Calculated properties

formula	space group	theory	energy of formation [eV per atom]
LiAl(CN2)2	C2/m, no. 12	DFT-r2SCAN	-0.62